{"formula": "Cs2AuAlH6", "sg": "Cm", "xc": "DFT (r2SCAN)", "orientationally averaged effective hole mass (harmonic average) [m_0]": 1.445, "polycrystalline shear modulus in the Voigt-Reuss-Hill approximation [GPa]": 4.29, "polycrystalline Young's modulus (Hill) [GPa]": 11.23, "Voigt-Reuss-Hill Poisson ratio ν_VRH": 0.308, "aggregate compressional wave velocity VP [km s⁻¹]": 1.985}
{"formula": "InGa2B2As5", "sg": "R3m", "xc": "hybrid DFT (HSE06)", "remark": "doubtful: the gap is so narrow that the bands may be inverted", "orientationally averaged effective hole mass (harmonic average) [m_0]": 0.143}
{"formula": "BeAg2GeSe4", "sg": "I-4", "xc": "DFT (r2SCAN)", "orientationally averaged effective hole mass (harmonic average) [m_0]": 0.346}
{"formula": "Sr2As2O2TeSe2", "sg": "C2/m", "xc": "AK13", "orientationally averaged effective hole mass (harmonic average) [m_0]": 0.316}
{"formula": "Mg3BN3", "sg": "P4/mmm", "xc": "DFT (r2SCAN)", "remark": "doubtful", "orientationally averaged effective hole mass (harmonic average) [m_0]": 0.835}
{"formula": "LuInV2O8", "sg": "I-4", "xc": "DFT (PBEsol)", "remark": "doubtful", "orientationally averaged effective hole mass (harmonic average) [m_0]": 2.339}
{"formula": "Ca3SnTe4", "sg": "I-42m", "xc": "DFT (PBEsol)", "orientationally averaged effective hole mass (harmonic average) [m_0]": 0.983}
{"formula": "KTl2TaO4", "sg": "Cm", "xc": "DFT (r2SCAN)", "orientationally averaged effective hole mass (harmonic average) [m_0]": 1.224}